low-density non-crystalline InGaZnO4 (mass density 5.53 g/cm³), Ga atom (neighbours O at 1.79, 1.82, 1.85 and 1.94 Å; nearest metal Ga at 3.01 Å; 2.51 Å from the defect) at interstitial H (charge +1; as a hydroxyl; nearest metals Zn at 2.5 Å, Ga at 2.5 Å, Zn at 2.5 Å, Ga at 2.7 Å and Zn at 3.0 Å) by LAK ΔSCF on r²SCAN geometries (remark: not checked against measurements; a learned potential made the glass; without the cell's charged background, about 0.2 eV higher per unit of positive charge) -> Ga 2p XPS binding energy shift vs. the mean over Ga atoms in the defect-free film 0.46 eV